First-principles data

When the aqueous cleavage of the Si-Si bond of SiH(SiH3)F-SiH3 (a cluster model of silicon) by OH⁻ (3 further explicit waters, etchant at 1 mol/L, associative path) is calculated with PBE0-D3(BJ)/SMD//B3LYP-D4 (remark: this method missed its lab check), the activation free energy at 25 °C (largest rise from the reactants or any earlier minimum) is 32.2 kJ/mol and the log10 k (Eyring, per bond, k in s⁻¹, 25 °C, 1 M etchant) is 7.2.